Calculated properties

crystal  space group  case  functional  remark  result
HfZrBi2Br2  -  2D slab, +1% biaxial strain in its plane  WC  -  DOS within ~0.2 eV of EF 0.510 states/eV per atom
TaWS2Se2  #156  -  LDA  -  DOS within ~0.2 eV of EF 0.432 states/eV per atom
vacancy-ordered double perovskite Cs2WCl6  -  -  PBE  -  DOS within ~0.2 eV of EF 1.472 states/eV per atom
TaW  Cmm2  -  SCAN  -  DOS within ~0.2 eV of EF 0.697 states/eV per atom
C15 CsBi2  -  on the lattice of RbBi2  r2SCAN  doubtful: the k-mesh, or the interpolation on it, may be too coarse  DOS within ~0.2 eV of EF 0.706 states/eV per atom
LuN  Fm-3m  -  rev-vdW-DF2  -  DOS within ~0.2 eV of EF 0.040 states/eV per atom
rock-salt TiN  #225  -  PBEsol  -  DOS within ~0.2 eV of EF 0.390 states/eV per atom; average vF 7.524 10⁵ m/s
FeNiP2Br2  Pm  at 6 GPa  PBEsol  -  DOS within ~0.2 eV of EF 0.536 states/eV per atom